Computed values

oxygen vacancy near the a-Y2O3/a-SiO2 interface (1.7 Å into the amorphous Y2O3 from interface 1, at a site bonded to 4 Y) was studied in TASK (remark: one site in one model; shallow levels aren't counted; a lower structure may be missing), where its stable charge state q at EF = EV (amorphous Y2O3) equals 2 e and its stable defect charge for the Fermi level at the bottom of the conduction band of amorphous Y2O3 equals 0.00 e.